With r2SCAN meta-GGA, we obtain for an O atom (bonded to 2 In and 2 Zn; 3.72 Å from the defect) at interstitial H (charge +1; as a hydroxyl; nearest metals Ga at 2.4 Å, Zn at 2.5 Å, In at 2.9 Å, Zn at 2.9 Å and Zn at 3.0 Å) in low-density a-InGaZnO4 model with ρ = 5.24 g·cm⁻³ (remark: not checked against measurements; a learned potential made the glass; includes a lasting rearrangement of the glass; without the cell's charged background, about 0.2 eV higher per unit of positive charge; with the core hole its sign may differ) an initial-state chemical shift of the O 1s binding energy from its mean in the defect-free film of 0.42 eV and a change in the atom's initial-state O 1s binding energy on introducing the defect of 0.15 eV.